- Sr₄Ba₈O₁₁N (C2): B3LYP calculated energy separation between the highest filled and lowest empty states 2.558 eV, maximum spin magnetic moment on a single atom 0.833 Bohr magnetons
- (010) Ba₂CN₂Br₂ surface (C2/m), slab thickness = 11.5 Å: LDA valence band maximum below the vacuum level 4.92 eV
- (100) HfAsP surface (P4/nmm), slab thickness = 7.2 Å: HSE vacuum work function 4.54 eV
- Cd3Hg3Se2Te4 (P1), neutral H interstitial, 24-atom cell: r²SCAN largest atomic shift in the host crystal 0.629 angstrom
- SnRh₅YP₂ (P4/mmm), neutral Nᵢ, supercell of 36 atoms: HSE density of electronic states g(E) within roughly 0.4 eV on either side of the Fermi level 0.265 states/eV per atom
- ordered Sn₀.₅Ge₀.₅Se (Cm), neutral Ge_Se (site 1 of 8), 48-atom simulation cell, with respect to the elemental phases: r²SCAN (remark: doubtful: it includes the strain energy of another functional's geometry) energy of formation 1.58 eV
- La8AgCu2 (C2/m): r2SCAN+SOC (remark: doubtful: it includes the strain energy of another functional's geometry) E_form -0.11 eV/atom
- NbTe5 (Cmcm): r2SCAN+D3(BJ) density of electronic states g(E) within roughly 0.4 eV on either side of the Fermi level 0.455 states/eV per atom
- (010) OsPuB₄ surface (Cmmm), slab thickness = 9.4 Å: LDA (remark: not the ground state) vacuum work function 3.38 eV
- RhCuF₆ (R3̄), neutral Hᵢ, supercell of 32 atoms: WC total magnetic moment per cell 7 Bohr magnetons, maximum spin magnetic moment on a single atom 0.801 Bohr magnetons
- ordered Cd₀.₅Zn₀.₅GeAs₂ (I4̄): PET-OMat-S (machine-learned potential) stiffness matrix element C44 37.98 GPa, ν_H 0.273, longitudinal wave speed c_L in a polycrystal 4.243 km/s, v_t (polycrystal) 2.370 km/s, Θ_D (elastic) 268.8 K
- PtCa₂Si (R3m), Al_Pt, 1/7 substitution: r²SCAN unit-cell parameter a 4.180 angstrom, c-axis length 22.80 angstrom, average distance from the dopant site to its 3 nearest neighbors 2.444 angstrom, volume change per atom 0.175 %